CsCaCuH4 (P21/m) by r2SCAN meta-GGA → minimum Cu–H interatomic distance 1.61 Å, minimum Ca–H interatomic distance 2.38 Å, minimum Cs–H interatomic distance 2.97 Å
cubic Y4Ir7Ga6 (No. 229) by r2SCAN meta-GGA → atomic volume 17 Å³ per atom
tetragonal CaCr4C4 (No. 87) by r2SCAN meta-GGA → average Bader volume of Ca 11.3 Å³, average Bader volume of Cr 9.3 Å³, average Bader volume of C 12.2 Å³
CoRh2Pt (P4/mmm) by r2SCAN meta-GGA → Co-projected spin moment magnitude from a calculation with spin-orbit coupling 2.28 μ_B, Rh-projected spin moment magnitude from a calculation with spin-orbit coupling 0.58 μ_B, Pt-projected spin moment magnitude from a calculation with spin-orbit coupling 0.20 μ_B, net spin magnetisation including spin-orbit coupling 3.47 μB per formula unit
tetragonal Sr8Bi5As (No. 82) by r2SCAN+rVV10 → product of resistivity and electron mean free path along the least favourable axis 48.4 ×10⁻¹⁶ Ω m²
orthorhombic V2WCr (No. 71) by r2SCAN meta-GGA → minimum V–Cr interatomic distance 2.52 Å, minimum W–Cr interatomic distance 2.61 Å
monoclinic Bi3ScTi3O12 (No. 7) by HSE06 hybrid DFT → calculated lowest direct bandgap 3.88 eV, calculated E_g^SOC 3.51 eV, calculated E_g^dir (with SOC) 3.59 eV
L21 CuAuZn2 by r2SCAN meta-GGA → small-sphere absorption in water over the 400–700 nm range 24 μm²/μm³, small-sphere absorption in water over the 700–1350 nm range 0.56 μm²/μm³
tetragonal Ba2Pd4InBi3 (No. 115) by r2SCAN+rVV10 → average net Bader charge per Ba atom 1.28 e, average net Bader charge per Pd atom -0.67 e, average net Bader charge per In atom 0.29 e, average net Bader charge per Bi atom -0.06 e
trigonal Nb2V4W3 (No. 164) by r2SCAN meta-GGA → spectral reflectance R(λ) at 450 nm 56 %, spectral reflectance R(λ) at 550 nm 56 %, spectral reflectance R(λ) at 633 nm 58 %, spectral reflectance R(λ) at 650 nm 59 %
tetragonal La8Po3O8Se (No. 123) by r2SCAN meta-GGA → average net Bader charge per La atom 2.01 e, average net Bader charge per Po atom -1.27 e, average net Bader charge per O atom -1.36 e, average net Bader charge per Se atom -1.40 e
Sr4LaO(BO3)3 (Cm) by r2SCAN meta-GGA → C11 142 GPa, C12 65.7 GPa, C13 75.1 GPa, C22 136 GPa, C23 64.4 GPa, C33 138 GPa
monoclinic La4InGe (No. 15) by r2SCAN meta-GGA → occupation n_5d per La atom 2.1, band center ε_5d − E_F of occupied La states -1.28 eV, occupation n_4f per La atom 0.1, band center ε_4f − E_F of occupied La states -0.95 eV, occupation n_5s per In atom 1.2, band center ε_5s − E_F of occupied In states -5.22 eV
TlSrMnCl5 (C2/c) by r2SCAN+U+rVV10 → VB1–VB2 splitting in the spin channel of the VBM 0.20 eV
monoclinic Cs2CeAg2Se4 (No. 12) by r2SCAN+rVV10 → average Bader volume of Cs 36.8 Å³, average Bader volume of Ag 20.5 Å³, average Bader volume of Ce 19.6 Å³, average Bader volume of Se 33.3 Å³
monoclinic K2MnP2O7 (No. 14) by r2SCAN+U → occupation n_2p per O atom 5.1, barycentre of the filled part of the O 2p band referenced to the valence band edge E_v -3.52 eV
monoclinic Au8In3Ge2 (No. 12) by r2SCAN meta-GGA → spectral reflectance R(λ) at 450 nm 70 %, spectral reflectance R(λ) at 550 nm 72 %, spectral reflectance R(λ) at 633 nm 74 %, spectral reflectance R(λ) at 650 nm 74 %
orthorhombic Rb2CuVS4 (No. 70) by r2SCAN+rVV10 shifted to the HSE06 gap → n_a(589 nm) 2.72, RI at 589 nm (along b) 2.41, n (E ∥ c, λ = 589 nm) 2.33
monoclinic NaRuOBr4 (No. 12) by HSE06 hybrid DFT → calculated E_gap 0.0 eV
monoclinic AgSn2Sb3 (No. 9) by HSE06 hybrid DFT → calculated E_gap 0.0 eV
trigonal As2Se3 (No. 164) by r2SCAN+rVV10 → K/G 1.78, longitudinal wave velocity 3.57 km/s, shear wave velocity 2.02 km/s, average sound velocity 2.25 km/s, Debye temperature (Θ_D) 234 K, minimum lattice thermal conductivity κ_min 0.52 W/mK; vs lab value: As2Se3 (amorphous): longitudinal speed of sound = 2.25 km/s, transverse speed of sound = 1.29 km/s (290 K), Debye temperature = 350 K (calorimetric, glass, from Cp-T curves up to Tg, ±50 K, heat capacity curves)
monoclinic Na2SrPuO4 (No. 10) by r2SCAN meta-GGA → total magnetic moment per atom 0.0 Bohr magnetons per atom
triclinic CuMn(PO4)2 (No. 1) by r2SCAN+U → E_f -2.0 eV atom⁻¹
monoclinic Sr2TiO(PO4)2 (No. 9) by r2SCAN meta-GGA → E(VB) − E(VB−1) 0.00 eV